Computed values

1. L12 Ir3Ti, r²SCAN geometry: r2SCAN + Boltzmann transport with a constant mean free path (remark: this method missed its lab check) ordinary R_H (295 K, B → 0) 1.78 ×10⁻¹⁰ m³/C
2. Cu8BaAs4 (space group I4/m), r²SCAN geometry: HSE06 + Boltzmann transport with a constant relaxation time (remark: the same calculation in r2SCAN missed its lab check on Hall coefficients for a constant mean free path; so anisotropic that a polycrystal's value can lie far from the mean) weak-field ordinary Hall coefficient at 295 K with the magnetic field along the a axis 4.51 ×10⁻¹⁰ m³/C, ordinary Hall coefficient R_0 in the low-field limit (T = 295 K, H ∥ c, negative for electrons) 11.9 ×10⁻¹⁰ m³/C, direction-averaged initial slope dρ_H/dB of the ordinary Hall resistivity at 295 K (negative if electron-like) 6.98 ×10⁻¹⁰ m³/C
3. the reaction Ta(NH2)Br5* → Ta(NH2)Br4* + Br* on N-terminated ε-TaN(10-11): rev-vdW-DF2 (remark: this method missed its lab check; no saddle, as the path falls straight to the products; a reactant or product has no intact minimum; further bonds break past the saddle) peak energy of the proposed reaction pathway with respect to the adsorbed reactant 0.01 eV
4. gas-phase reaction Ti(N(CH3)2)4 + Si(NH2)4 → Ti(NHSi(NH2)3)(N(CH3)2)3 + HN(CH3)2, second reactant: a molecular model of an amino group; surface modeled: silicon nitride: r2SCAN-D4//ωB97X-D3(BJ) (remark: not checked against measurements; another of the model's groups binds in the highest saddle, which may lie too low) 298 K activation enthalpy for the singlet channel measured from the separated-reactant asymptote 26.6 kJ mol⁻¹